Relaxed structures from a DFT study of the etch step *OH + *OH → *O + H2O(g) (H2O forming from OH and a neighbouring OH; once the site has reacted with 2 HF) on bare RuO2(110)

They can include metastable forms and reference structures, such as a clean host or a free molecule. Learned potentials proposed many of the starting structures, and made any amorphous part.

A slab (FHO72Ru36, net moment 9.2 μB), relaxed in r2SCAN+rVV10 with the first 36 atoms held:
110
Lattice="11.253 0 0 -4.1649 10.4539 0 0 0 22.5" pbc="T T F"
O 0 0 6
O 8.683 1.742 6
O 6.114 3.484 6
O 3.544 5.227 6
O 0.975 6.969 6
O -1.594 8.711 6
O 2.367 0.725 7.229
Ru 4.341 0.871 7.229
Ru 9.967 0.871 7.229
O 6.316 1.017 7.229
O -0.202 2.467 7.229
Ru 1.772 2.613 7.229
Ru 7.398 2.613 7.229
O 3.746 2.759 7.229
O 8.481 4.21 7.229
Ru -0.797 4.356 7.229
Ru 4.829 4.356 7.229
O 1.177 4.501 7.229
O 5.911 5.952 7.229
Ru 2.26 6.098 7.229
Ru 7.886 6.098 7.229
O -1.392 6.244 7.229
O 3.342 7.694 7.229
Ru -0.31 7.84 7.229
Ru 5.316 7.84 7.229
O 7.29 7.986 7.229
O 0.773 9.436 7.229
Ru -2.879 9.582 7.229
Ru 2.747 9.582 7.229
O 4.721 9.728 7.229
O 0 0 8.457
O 8.683 1.742 8.457
O 6.114 3.484 8.457
O 3.544 5.227 8.457
O 0.975 6.969 8.457
O -1.594 8.711 8.457
O 4.337 0.863 9.104
O 1.771 2.605 9.104
O -0.801 4.355 9.101
O 7.886 6.098 9.103
O 5.317 7.837 9.101
O 2.74 9.579 9.104
Ru 5.61 0.004 10.337
Ru 3.067 1.728 10.337
Ru 0.485 3.483 10.322
Ru -2.083 5.226 10.329
Ru 6.601 6.968 10.329
Ru 4.031 8.708 10.322
O 1.973 0.141 10.392
O 6.702 1.594 10.368
Ru 8.676 1.741 10.412
O -0.601 1.887 10.383
O 4.14 3.331 10.368
Ru 6.112 3.481 10.413
O 8.085 3.63 10.378
O 1.571 5.076 10.372
Ru 3.546 5.22 10.412
O 5.52 5.37 10.378
O -0.999 6.818 10.382
Ru 0.976 6.964 10.414
O 2.951 7.109 10.383
O 7.679 8.564 10.381
Ru -1.598 8.707 10.427
O 0.376 8.854 10.393
O 5.109 10.307 10.372
Ru 7.083 10.452 10.413
O 4.352 0.886 11.61
O 1.771 2.615 11.553
O -0.798 4.357 11.571
O 7.885 6.097 11.571
O 5.317 7.84 11.571
O 2.749 9.582 11.553
O 8.655 1.74 12.335
O 6.105 3.471 12.338
O 3.553 5.199 12.335
O 0.987 6.933 12.346
O -1.615 8.682 12.345
O 7.051 10.452 12.345
Ru 1.762 2.596 13.398
Ru -0.804 4.349 13.426
Ru 7.879 6.088 13.423
Ru 5.312 7.831 13.426
Ru 2.734 9.566 13.398
O 2.337 0.72 13.522
Ru 4.323 0.844 13.536
O 0.779 9.406 13.521
O 6.297 0.974 13.617
O -0.203 2.481 13.599
O 3.714 2.726 13.617
O 8.485 4.224 13.619
O 1.166 4.461 13.624
O 5.923 5.961 13.619
O -1.408 6.229 13.624
O 3.355 7.698 13.599
Ru -0.284 7.809 13.595
O 7.283 7.966 13.624
Ru -2.918 9.595 13.595
O 4.688 9.703 13.623
Ru 9.931 0.879 13.672
Ru 7.379 2.599 13.67
Ru 4.823 4.332 13.67
Ru 2.281 6.066 13.672
O 11.208 0.026 14.744
O 1.015 6.936 14.743
O 8.661 1.757 14.8
O 6.105 3.471 14.791
O 3.567 5.212 14.801
O -1.563 8.759 14.89
F 4.196 0.656 15.434
H -1.12 9.412 15.461

A slab (F2H2O72Ru36, net moment 8.1 μB), relaxed in r2SCAN+rVV10 with the first 36 atoms held:
112
Lattice="11.253 0 0 -4.1649 10.4539 0 0 0 22.5" pbc="T T F"
O 0 0 6
O 8.683 1.742 6
O 6.114 3.484 6
O 3.544 5.227 6
O 0.975 6.969 6
O -1.594 8.711 6
O 2.367 0.725 7.229
Ru 4.341 0.871 7.229
Ru 9.967 0.871 7.229
O 6.316 1.017 7.229
O -0.202 2.467 7.229
Ru 1.772 2.613 7.229
Ru 7.398 2.613 7.229
O 3.746 2.759 7.229
O 8.481 4.21 7.229
Ru -0.797 4.356 7.229
Ru 4.829 4.356 7.229
O 1.177 4.501 7.229
O 5.911 5.952 7.229
Ru 2.26 6.098 7.229
Ru 7.886 6.098 7.229
O -1.392 6.244 7.229
O 3.342 7.694 7.229
Ru -0.31 7.84 7.229
Ru 5.316 7.84 7.229
O 7.29 7.986 7.229
O 0.773 9.436 7.229
Ru -2.879 9.582 7.229
Ru 2.747 9.582 7.229
O 4.721 9.728 7.229
O 0 0 8.457
O 8.683 1.742 8.457
O 6.114 3.484 8.457
O 3.544 5.227 8.457
O 0.975 6.969 8.457
O -1.594 8.711 8.457
O 4.337 0.858 9.108
O 1.769 2.604 9.103
O -0.802 4.353 9.1
O 7.885 6.093 9.1
O 5.309 7.834 9.103
O 2.737 9.574 9.108
Ru 3.065 1.726 10.335
Ru 0.484 3.482 10.322
Ru 9.168 5.222 10.329
Ru 6.601 6.965 10.322
Ru 4.014 8.713 10.335
Ru 1.457 10.446 10.347
O 1.97 0.139 10.396
O 6.703 1.587 10.358
Ru 8.675 1.737 10.411
O -0.602 1.886 10.382
O 4.14 3.328 10.363
Ru 6.112 3.475 10.411
O 8.086 3.627 10.377
O 1.569 5.073 10.374
Ru 3.544 5.216 10.41
O 5.519 5.365 10.382
O -1.005 6.815 10.374
Ru 0.969 6.961 10.419
O 2.944 7.108 10.396
O 7.677 8.562 10.374
Ru -1.6 8.703 10.419
O 0.376 8.852 10.396
O 5.104 10.304 10.363
Ru 7.078 10.45 10.41
O 4.35 0.89 11.602
O 1.768 2.617 11.555
O -0.801 4.355 11.574
O 7.887 6.095 11.574
O 5.322 7.838 11.555
O 2.761 9.597 11.602
O 8.651 1.726 12.33
O 6.111 3.447 12.331
O 3.557 5.169 12.337
O 0.947 6.916 12.344
O -1.634 8.666 12.344
O 7.029 10.445 12.338
Ru 1.752 2.591 13.401
Ru -0.814 4.336 13.428
Ru 7.874 6.075 13.428
Ru 5.303 7.813 13.401
O 2.321 0.712 13.497
Ru 4.312 0.829 13.523
O 3.347 7.646 13.498
O 0.742 9.393 13.453
Ru 2.718 9.538 13.523
O 6.282 0.965 13.609
O -0.214 2.474 13.611
O 3.712 2.71 13.619
O 8.48 4.207 13.621
O 1.159 4.47 13.63
O 5.922 5.943 13.609
Ru 2.294 6.044 13.589
Ru -0.323 7.821 13.568
O 7.269 7.958 13.629
Ru -2.942 9.594 13.589
O 4.688 9.678 13.62
Ru 9.916 0.86 13.672
Ru 7.373 2.574 13.668
Ru 4.838 4.303 13.671
O -1.409 6.219 13.665
O 11.199 0.025 14.746
O 3.588 5.186 14.747
O 8.652 1.733 14.801
O 6.117 3.452 14.798
O 1.03 6.998 14.874
O -1.589 8.774 14.874
F 4.154 0.623 15.41
H 1.477 7.662 15.43
F 2.586 9.317 15.41
H -1.137 9.436 15.43

A slab (F2H2O72Ru36, net moment 8.1 μB), relaxed in r2SCAN+rVV10 with the first 36 atoms held:
112
Lattice="11.253 0 0 -4.1649 10.4539 0 0 0 22.5" pbc="T T F"
O 0 0 6
O 8.683 1.742 6
O 6.114 3.484 6
O 3.544 5.227 6
O 0.975 6.969 6
O -1.594 8.711 6
O 2.367 0.725 7.229
Ru 4.341 0.871 7.229
Ru 9.967 0.871 7.229
O 6.316 1.017 7.229
O -0.202 2.467 7.229
Ru 1.772 2.613 7.229
Ru 7.398 2.613 7.229
O 3.746 2.759 7.229
O 8.481 4.21 7.229
Ru -0.797 4.356 7.229
Ru 4.829 4.356 7.229
O 1.177 4.501 7.229
O 5.911 5.952 7.229
Ru 2.26 6.098 7.229
Ru 7.886 6.098 7.229
O -1.392 6.244 7.229
O 3.342 7.694 7.229
Ru -0.31 7.84 7.229
Ru 5.316 7.84 7.229
O 7.29 7.986 7.229
O 0.773 9.436 7.229
Ru -2.879 9.582 7.229
Ru 2.747 9.582 7.229
O 4.721 9.728 7.229
O 0 0 8.457
O 8.683 1.742 8.457
O 6.114 3.484 8.457
O 3.544 5.227 8.457
O 0.975 6.969 8.457
O -1.594 8.711 8.457
O 4.341 0.866 9.102
O 1.772 2.613 9.107
O -0.797 4.36 9.102
O 7.891 6.1 9.104
O 5.316 7.84 9.1
O 2.742 9.581 9.104
Ru 5.612 0.007 10.338
Ru 3.07 1.73 10.332
Ru 0.474 3.496 10.332
Ru -2.068 5.22 10.338
Ru 6.601 6.971 10.323
Ru 4.031 8.709 10.324
Ru 11.249 0.004 10.411
O 1.974 0.145 10.385
O 6.706 1.595 10.368
Ru 8.679 1.743 10.412
O -0.6 1.893 10.373
O 4.145 3.334 10.374
Ru 6.118 3.483 10.412
O 8.092 3.632 10.368
O 1.57 5.082 10.385
Ru 3.549 5.223 10.411
O 5.523 5.372 10.372
O -0.997 6.82 10.386
Ru 0.975 6.97 10.419
O 2.952 7.112 10.386
O 7.681 8.569 10.386
Ru -1.595 8.71 10.42
O 0.377 8.861 10.386
O 5.11 10.309 10.372
O 1.772 2.613 11.54
O 4.354 0.883 11.615
O -0.81 4.343 11.615
O 7.883 6.096 11.557
O 5.316 7.84 11.573
O 2.749 9.585 11.557
O 11.217 0.023 12.339
O 8.666 1.751 12.332
O 6.132 3.477 12.332
O 3.582 5.205 12.34
O 0.985 6.973 12.344
O -1.605 8.708 12.345
Ru 1.773 2.614 13.378
Ru 7.889 6.101 13.402
Ru 5.316 7.84 13.43
Ru 2.744 9.58 13.402
O 2.337 0.736 13.531
Ru 4.331 0.854 13.544
Ru -0.787 4.373 13.544
O 1.208 4.491 13.53
O 6.31 0.986 13.619
O -0.183 2.493 13.602
O 3.729 2.735 13.601
O 8.488 4.242 13.62
O 5.941 5.967 13.63
Ru 2.308 6.064 13.592
O -1.409 6.271 13.558
O 3.346 7.702 13.605
Ru -0.31 7.84 13.571
O 7.287 7.979 13.605
O 0.789 9.41 13.559
Ru -2.928 9.617 13.591
O 4.693 9.714 13.629
Ru 9.942 0.899 13.676
Ru 7.399 2.614 13.67
Ru 4.856 4.328 13.675
O 3.594 5.196 14.748
O 11.202 0.031 14.75
O 8.675 1.765 14.801
O 6.124 3.462 14.802
O 0.968 6.908 14.878
O -1.589 8.771 14.877
F 4.206 0.689 15.437
F -0.66 4.54 15.437
H 0.527 6.268 15.463
H -1.149 9.409 15.465

A slab (F2O71Ru36, net moment 9.5 μB), relaxed in r2SCAN+rVV10 with the first 36 atoms held:
109
Lattice="11.253 0 0 -4.1649 10.4539 0 0 0 22.5" pbc="T T F"
O 0 0 6
O 8.683 1.742 6
O 6.114 3.484 6
O 3.544 5.227 6
O 0.975 6.969 6
O -1.594 8.711 6
O 2.367 0.725 7.229
Ru 4.341 0.871 7.229
Ru 9.967 0.871 7.229
O 6.316 1.017 7.229
O -0.202 2.467 7.229
Ru 1.772 2.613 7.229
Ru 7.398 2.613 7.229
O 3.746 2.759 7.229
O 8.481 4.21 7.229
Ru -0.797 4.356 7.229
Ru 4.829 4.356 7.229
O 1.177 4.501 7.229
O 5.911 5.952 7.229
Ru 2.26 6.098 7.229
Ru 7.886 6.098 7.229
O -1.392 6.244 7.229
O 3.342 7.694 7.229
Ru -0.31 7.84 7.229
Ru 5.316 7.84 7.229
O 7.29 7.986 7.229
O 0.773 9.436 7.229
Ru -2.879 9.582 7.229
Ru 2.747 9.582 7.229
O 4.721 9.728 7.229
O 0 0 8.457
O 8.683 1.742 8.457
O 6.114 3.484 8.457
O 3.544 5.227 8.457
O 0.975 6.969 8.457
O -1.594 8.711 8.457
O 4.341 0.867 9.105
O 1.777 2.619 9.109
O -0.795 4.361 9.103
O 7.894 6.102 9.107
O 5.314 7.837 9.101
O 2.741 9.584 9.105
Ru 5.611 0.009 10.343
Ru 3.073 1.732 10.34
Ru 0.475 3.498 10.335
Ru -2.065 5.221 10.341
Ru 6.6 6.97 10.328
Ru 4.031 8.711 10.324
Ru 0.001 0.003 10.406
O 1.972 0.15 10.376
O 6.708 1.595 10.373
Ru 8.684 1.743 10.407
O -0.597 1.895 10.364
O 4.149 3.334 10.381
Ru 6.117 3.487 10.407
O 8.096 3.632 10.367
O 1.565 5.088 10.389
Ru 3.539 5.233 10.406
O 5.525 5.371 10.373
O -0.992 6.821 10.392
Ru 0.977 6.972 10.428
O 2.946 7.118 10.384
O 7.676 8.571 10.379
Ru -1.589 8.708 10.406
O 0.381 8.857 10.389
O 5.112 10.308 10.368
O 1.774 2.62 11.549
O 4.341 0.862 11.628
O -0.799 4.352 11.619
O 7.89 6.103 11.562
O 5.307 7.833 11.577
O 2.746 9.581 11.559
O 11.229 0.024 12.327
O 8.689 1.744 12.33
O 6.15 3.482 12.325
O 3.59 5.219 12.315
O -1.631 8.742 12.314
O 0.984 6.979 12.358
Ru 1.781 2.622 13.39
Ru 7.894 6.106 13.41
Ru 5.311 7.842 13.436
Ru 2.749 9.596 13.405
Ru -0.367 7.882 13.55
O 2.348 0.76 13.594
Ru 4.342 0.868 13.574
O 6.327 0.995 13.592
O -0.17 2.49 13.602
O 3.74 2.751 13.575
O 8.497 4.245 13.607
Ru -0.783 4.372 13.556
O 1.214 4.504 13.567
O 5.945 5.968 13.619
Ru 2.322 6.059 13.563
O -1.398 6.273 13.573
O 7.264 7.975 13.613
O 0.794 9.412 13.614
O 4.699 9.717 13.615
Ru 9.965 0.89 13.665
Ru 7.418 2.615 13.657
Ru 4.877 4.327 13.673
O 3.324 7.712 13.653
Ru -2.926 9.621 13.674
O 3.619 5.204 14.735
O -1.658 8.755 14.722
O 11.217 0.006 14.804
O 8.693 1.753 14.784
O 6.14 3.472 14.791
F 4.345 0.874 15.443
F -0.722 4.458 15.43

A slab (F2O71Ru36, net moment 9.2 μB), relaxed in r2SCAN+rVV10 with the first 36 atoms held:
109
Lattice="11.253 0 0 -4.1649 10.4539 0 0 0 22.5" pbc="T T F"
O 0 0 6
O 8.683 1.742 6
O 6.114 3.484 6
O 3.544 5.227 6
O 0.975 6.969 6
O -1.594 8.711 6
O 2.367 0.725 7.229
Ru 4.341 0.871 7.229
Ru 9.967 0.871 7.229
O 6.316 1.017 7.229
O -0.202 2.467 7.229
Ru 1.772 2.613 7.229
Ru 7.398 2.613 7.229
O 3.746 2.759 7.229
O 8.481 4.21 7.229
Ru -0.797 4.356 7.229
Ru 4.829 4.356 7.229
O 1.177 4.501 7.229
O 5.911 5.952 7.229
Ru 2.26 6.098 7.229
Ru 7.886 6.098 7.229
O -1.392 6.244 7.229
O 3.342 7.694 7.229
Ru -0.31 7.84 7.229
Ru 5.316 7.84 7.229
O 7.29 7.986 7.229
O 0.773 9.436 7.229
Ru -2.879 9.582 7.229
Ru 2.747 9.582 7.229
O 4.721 9.728 7.229
O 0 0 8.457
O 8.683 1.742 8.457
O 6.114 3.484 8.457
O 3.544 5.227 8.457
O 0.975 6.969 8.457
O -1.594 8.711 8.457
O 4.34 0.869 9.106
O 1.779 2.612 9.105
O -0.796 4.36 9.101
O 7.888 6.101 9.103
O 5.316 7.836 9.101
O 2.74 9.583 9.104
Ru 5.61 0.008 10.341
Ru 3.072 1.732 10.342
Ru 0.489 3.487 10.321
Ru -2.08 5.229 10.328
Ru 6.601 6.969 10.33
Ru 4.03 8.709 10.322
Ru 11.249 0.003 10.412
O 1.973 0.146 10.385
O 6.708 1.594 10.374
Ru 8.683 1.742 10.409
O -0.597 1.892 10.368
O 4.146 3.336 10.385
Ru 6.119 3.483 10.413
O 8.093 3.631 10.371
O 1.572 5.082 10.383
Ru 3.546 5.226 10.409
O 5.521 5.371 10.383
O -1 6.824 10.385
Ru 0.975 6.969 10.426
O 2.949 7.113 10.383
O 7.679 8.568 10.383
Ru -1.597 8.711 10.41
O 0.376 8.858 10.387
O 5.11 10.307 10.369
O 4.341 0.869 11.621
O 1.772 2.616 11.556
O -0.795 4.356 11.568
O 7.888 6.099 11.57
O 5.313 7.839 11.569
O 2.746 9.58 11.554
O 11.227 0.015 12.335
O 8.689 1.744 12.334
O 6.143 3.477 12.333
O 3.561 5.219 12.35
O 0.974 6.966 12.347
O -1.618 8.715 12.348
Ru 1.78 2.615 13.4
Ru -0.792 4.359 13.422
Ru 7.889 6.103 13.423
Ru 5.311 7.837 13.424
Ru 2.738 9.581 13.399
O 2.351 0.752 13.588
Ru 4.339 0.865 13.565
O 6.323 0.988 13.59
O -0.182 2.494 13.619
O 3.736 2.749 13.582
O 8.505 4.236 13.625
O 1.181 4.496 13.587
O 5.937 5.967 13.62
Ru 2.303 6.069 13.581
O -1.394 6.239 13.599
O 3.337 7.701 13.587
Ru -0.35 7.87 13.576
O 7.265 7.972 13.616
O 0.78 9.421 13.563
O 4.692 9.707 13.616
Ru 9.957 0.878 13.675
Ru 7.409 2.604 13.666
Ru 4.861 4.331 13.669
Ru -2.915 9.608 13.668
O 3.598 5.205 14.738
O -1.648 8.738 14.728
O 11.215 0.011 14.799
O 8.692 1.749 14.803
O 6.145 3.468 14.789
F 0.97 6.956 14.886
F 4.34 0.855 15.435

A slab (F2O71Ru36, net moment 9.2 μB), relaxed in r2SCAN+rVV10 with the first 36 atoms held:
109
Lattice="11.253 0 0 -4.1649 10.4539 0 0 0 22.5" pbc="T T F"
O 0 0 6
O 8.683 1.742 6
O 6.114 3.484 6
O 3.544 5.227 6
O 0.975 6.969 6
O -1.594 8.711 6
O 2.367 0.725 7.229
Ru 4.341 0.871 7.229
Ru 9.967 0.871 7.229
O 6.316 1.017 7.229
O -0.202 2.467 7.229
Ru 1.772 2.613 7.229
Ru 7.398 2.613 7.229
O 3.746 2.759 7.229
O 8.481 4.21 7.229
Ru -0.797 4.356 7.229
Ru 4.829 4.356 7.229
O 1.177 4.501 7.229
O 5.911 5.952 7.229
Ru 2.26 6.098 7.229
Ru 7.886 6.098 7.229
O -1.392 6.244 7.229
O 3.342 7.694 7.229
Ru -0.31 7.84 7.229
Ru 5.316 7.84 7.229
O 7.29 7.986 7.229
O 0.773 9.436 7.229
Ru -2.879 9.582 7.229
Ru 2.747 9.582 7.229
O 4.721 9.728 7.229
O 0 0 8.457
O 8.683 1.742 8.457
O 6.114 3.484 8.457
O 3.544 5.227 8.457
O 0.975 6.969 8.457
O -1.594 8.711 8.457
O 4.345 0.865 9.105
O 1.773 2.617 9.101
O -0.795 4.359 9.103
O 7.889 6.1 9.101
O 5.31 7.841 9.105
O 2.745 9.579 9.105
Ru 3.057 1.743 10.323
Ru 0.49 3.487 10.329
Ru -2.081 5.23 10.329
Ru 6.601 6.97 10.323
Ru 4.015 8.719 10.34
Ru 1.475 10.441 10.34
Ru 11.249 0.003 10.411
O 1.971 0.148 10.379
O 6.712 1.591 10.374
Ru 8.685 1.744 10.41
O -0.595 1.892 10.371
O 4.143 3.337 10.38
Ru 6.118 3.482 10.412
O 8.092 3.632 10.371
O 1.572 5.08 10.386
Ru 3.546 5.227 10.41
O 5.522 5.37 10.379
O -1.001 6.825 10.386
Ru 0.974 6.968 10.427
O 2.947 7.115 10.387
O 7.681 8.569 10.379
Ru -1.596 8.713 10.409
O 0.38 8.855 10.387
O 5.108 10.309 10.374
O 4.34 0.87 11.556
O 1.774 2.615 11.569
O -0.797 4.357 11.569
O 7.887 6.1 11.569
O 5.316 7.838 11.556
O 2.746 9.582 11.618
O 11.235 0.016 12.334
O 8.689 1.751 12.334
O 6.136 3.474 12.334
O 3.563 5.21 12.349
O 0.97 6.962 12.347
O -1.617 8.723 12.349
Ru 4.344 0.864 13.401
Ru 1.778 2.617 13.424
Ru -0.794 4.36 13.422
Ru 7.887 6.104 13.424
Ru 5.309 7.84 13.401
O 2.378 0.75 13.613
O 6.295 1.004 13.591
O -0.186 2.498 13.626
O 3.749 2.729 13.61
O 8.504 4.236 13.626
O 1.174 4.499 13.595
O 5.931 5.971 13.614
Ru 2.305 6.07 13.574
O -1.394 6.24 13.595
O 3.353 7.676 13.562
Ru -0.353 7.872 13.574
O 7.262 7.977 13.609
O 0.751 9.44 13.562
Ru 2.74 9.573 13.561
O 4.717 9.704 13.591
Ru 9.958 0.874 13.666
Ru 7.406 2.605 13.666
Ru 4.865 4.332 13.679
Ru -2.914 9.607 13.678
O 3.59 5.18 14.742
O -1.655 8.737 14.742
O 11.232 0.024 14.8
O 8.685 1.745 14.79
O 6.145 3.475 14.802
F 0.966 6.956 14.871
F 2.724 9.549 15.431

A slab (F2O71Ru36, net moment 9.5 μB), relaxed in r2SCAN+rVV10 with the first 36 atoms held:
109
Lattice="11.253 0 0 -4.1649 10.4539 0 0 0 22.5" pbc="T T F"
O 0 0 6
O 8.683 1.742 6
O 6.114 3.484 6
O 3.544 5.227 6
O 0.975 6.969 6
O -1.594 8.711 6
O 2.367 0.725 7.229
Ru 4.341 0.871 7.229
Ru 9.967 0.871 7.229
O 6.316 1.017 7.229
O -0.202 2.467 7.229
Ru 1.772 2.613 7.229
Ru 7.398 2.613 7.229
O 3.746 2.759 7.229
O 8.481 4.21 7.229
Ru -0.797 4.356 7.229
Ru 4.829 4.356 7.229
O 1.177 4.501 7.229
O 5.911 5.952 7.229
Ru 2.26 6.098 7.229
Ru 7.886 6.098 7.229
O -1.392 6.244 7.229
O 3.342 7.694 7.229
Ru -0.31 7.84 7.229
Ru 5.316 7.84 7.229
O 7.29 7.986 7.229
O 0.773 9.436 7.229
Ru -2.879 9.582 7.229
Ru 2.747 9.582 7.229
O 4.721 9.728 7.229
O 0 0 8.457
O 8.683 1.742 8.457
O 6.114 3.484 8.457
O 3.544 5.227 8.457
O 0.975 6.969 8.457
O -1.594 8.711 8.457
O 4.339 0.865 9.103
O 1.767 2.608 9.109
O -0.797 4.359 9.105
O 7.892 6.096 9.105
O 5.319 7.843 9.101
O 2.739 9.579 9.107
Ru 5.609 0.006 10.341
Ru 3.069 1.728 10.335
Ru 0.471 3.494 10.34
Ru -2.066 5.218 10.343
Ru 6.602 6.97 10.324
Ru 4.032 8.71 10.328
O 1.979 0.138 10.389
O 6.701 1.595 10.367
Ru 8.68 1.739 10.407
O -0.605 1.893 10.381
O 4.141 3.331 10.364
Ru 6.114 3.484 10.407
O 8.089 3.632 10.372
O 1.573 5.076 10.376
Ru 3.544 5.224 10.406
O 5.521 5.373 10.368
O -1.002 6.823 10.389
Ru 0.969 6.972 10.406
O 2.957 7.109 10.379
O 7.687 8.562 10.384
Ru -1.597 8.708 10.428
O 0.371 8.859 10.392
O 5.107 10.309 10.373
Ru -4.159 10.448 10.405
O 1.77 2.607 11.549
O 4.343 0.874 11.619
O -0.797 4.364 11.628
O 7.886 6.1 11.559
O 5.326 7.847 11.577
O 2.742 9.578 11.562
O 11.208 0.008 12.315
O 8.647 1.746 12.326
O 6.109 3.482 12.329
O 3.569 5.203 12.328
O 1.01 6.939 12.314
O -1.605 8.702 12.359
Ru 1.763 2.605 13.39
Ru 7.885 6.085 13.405
Ru 5.322 7.838 13.436
Ru 2.738 9.575 13.41
O 2.331 0.722 13.567
Ru 4.327 0.854 13.556
O 6.3 0.982 13.607
O -0.195 2.475 13.574
O 3.715 2.737 13.602
O 8.47 4.232 13.593
Ru -0.798 4.358 13.574
O 1.196 4.467 13.594
O 5.935 5.964 13.615
O -1.414 6.268 13.614
O 3.368 7.705 13.612
Ru -0.254 7.799 13.55
O 0.778 9.408 13.573
Ru -2.942 9.621 13.563
O 4.688 9.712 13.619
Ru 9.922 0.899 13.672
Ru 7.379 2.612 13.658
Ru 4.833 4.336 13.666
Ru 2.305 6.06 13.673
O 7.308 7.968 13.653
O 11.178 0.023 14.736
O 1.038 6.926 14.723
O 8.657 1.754 14.789
O 6.104 3.475 14.788
O 3.58 5.22 14.801
F 4.266 0.77 15.43
F -0.8 4.352 15.443
